Computed values

tetragonal HfRh2Y2 (P4/mbm), V_Hf⁰, 30-atom cell, from the pure elements by GGA-PBEsol → defect formation energy 1.9 eV
tetragonal CrPd6V (P4/mmm), v_Cr⁰, 32-atom cell, from the pure elements by r2SCAN meta-GGA (remark: doubtful: it includes the strain energy of another functional's geometry) → defect formation energy 1.4 eV
cubic PtZn3 (Pm-3m), H_i⁰, 32-atom cell, Pt-rich by GGA-PBEsol → defect formation energy 0.7 eV
Ta3B2As (P63/mmc), neutral Ta interstitial, 36-atom cell, from the pure elements by HSE06 hybrid DFT (remark: doubtful: it includes the strain energy of another functional's geometry) → defect formation energy 6.9 eV
triclinic Ge2Si5Sn5 (P1), Ge_Sn⁰ (site 2 of 5), 24-atom cell, from the pure elements by HSE06 hybrid DFT (remark: doubtful: it includes the strain energy of another functional's geometry) → defect formation energy 0.0 eV
cubic In2NSc6 (Fm-3m), V_Sc⁰, 36-atom cell, from the pure elements by GGA-PBEsol → defect formation energy 1.9 eV
CsRbAg2ZrTe4 (P2), neutral Ag-on-Zr antisite, 36-atom cell, from the pure elements by r2SCAN meta-GGA → defect formation energy 5.0 eV
orthorhombic ordered GaSe0.75S0.25 (Pmn21), V_Ga⁰ (site 1 of 4), 32-atom cell, from the pure elements by HSE06+D3(BJ) (remark: doubtful: it includes the strain energy of another functional's geometry) → defect formation energy 3.1 eV
Mg2Sc2Pd (I4/mmm), neutral Pd-on-Sc antisite, 25-atom cell, from the pure elements by r2SCAN meta-GGA → defect formation energy -0.6 eV
Ba8AuAg3 (R-3m), neutral Ba vacancy (next to 2 Ag and 1 Au), 24-atom cell, from the pure elements by SevenNet-l3i5 (machine-learned potential) → defect formation energy 1.1 eV
InGa2P2Sb (Cm), neutral Sb-on-In antisite, 36-atom cell, from the pure elements by GGA-PBEsol → defect formation energy 1.7 eV
Mo3Ag (Cmmm), neutral Ag vacancy, 36-atom cell, Mo-rich by SOGGA (remark: doubtful: it includes the strain energy of another functional's geometry) → defect formation energy 2.6 eV